Computed values

SevenNet-l3i5 (machine-learned potential) gives a 2D slab of ReSeTe a mean in-plane stiffness (2D Young's modulus) of 13.21 N/m.
PET-OMat-S (machine-learned potential) predicts that a 2D slab of NbWS3Se has a mean in-plane stiffness (2D Young's modulus) of 88.29 N/m.
DFT (r2SCAN) gives a 2D slab of Ge2NBr a mean in-plane stiffness (2D Young's modulus) of 57.32 N/m.
r²SCAN+D4 gives a 2D slab of InLuAsCl a mean in-plane stiffness (2D Young's modulus) of 58.56 N/m.
Stillinger-Weber (force field) predicts that a sheet of WSeTe has a mean in-plane stiffness (2D Young's modulus) of 102.2 N/m.
PET-OMAD-S (machine-learned potential) predicts that a 2D slab of ordered W0.5Mo0.5Se2 has a mean in-plane stiffness (2D Young's modulus) of 108.9 N/m.
DFT (PBEsol) gives a 2D slab of SnSiCS a mean in-plane stiffness (2D Young's modulus) of 64.56 N/m.
rev-vdW-DF2 gives a 2D slab of Bi a mean in-plane stiffness (2D Young's modulus) of 24.18 N/m.
PET-OMat-S (machine-learned potential) predicts that a sheet of InGaTe2 has a mean in-plane stiffness (2D Young's modulus) of 43.69 N/m.
GFN1-xTB (tight binding) gives a 2D slab of MoSe2 a mean in-plane stiffness (2D Young's modulus) of 74.26 N/m.
PET-OMat-S (machine-learned potential) gives a 2D slab of WTe2 a mean in-plane stiffness (2D Young's modulus) of 79.77 N/m.
DFT (PBEsol) predicts that a 2D slab of WSSe has a mean in-plane stiffness (2D Young's modulus) of 137.3 N/m.